Calculated properties

[DFT-r2SCAN] Ag2InGaO4 [P-3m1, No. 164]: electron Frohlich coupling = 0.760, electron polaron binding = 46 meV, electron polaron mass = 0.37 m_e, mean longitudinal polar phonon = 60 meV
[DFT-r2SCAN] Rb2NaRhF6 [Fm-3m]: electron Frohlich coupling = 7.89, hole Frohlich coupling = 18.4, mean longitudinal polar phonon = 32 meV
[DFT-r2SCAN] calcium-ferrite-type CaGa2O4 [Pnma, No. 62]: electron Frohlich coupling = 1.38, electron polaron binding = 109 meV, electron polaron mass = 0.42 m_e, mean longitudinal polar phonon = 78 meV
[DFT-r2SCAN] Sr4LaO(BO3)3 [Cm, No. 8]: electron Frohlich coupling = 3.03, electron polaron binding = 169 meV, electron polaron mass = 1.1 m_e, mean longitudinal polar phonon = 53 meV